First-principles data

Ag(100)|MgO|MgO|NiO at +0.25% strain | VASP (PBE+U) | work function 3.70 eV | ordering energy 46.4 meV | ideal work of separation 0.403 J m-2
Pd(100)|MgO|NiO|MgO at +1.6% strain | PBE+U | work function 3.38 eV | ordering energy 92.2 meV | film force per width F/w -15.0 N/m | ideal work of separation 0.735 J m-2